Simulation summary

We ran HSE06 on NaAgSe (sodium silver selenide) in #62 and found that its calculated minimum vertical gap between the valence and conduction bands is 0.81 eV. We ran HSE06 on NaAs3O4Cl2 in P1 and found that its calculated minimum vertical gap between the valence and conduction bands is 4.14 eV. When Cl1 P1 Se1 in #14 is calculated with HSE06+D3, the calculated minimum vertical gap between the valence and conduction bands is 2.89 eV, the density is 3.12 g/cm3 and the energy relative to the most stable decomposition products is 57 meV/atom. When PdZrCl6 in C2/m is calculated with HSE06, the calculated minimum vertical gap between the valence and conduction bands is 2.65 eV.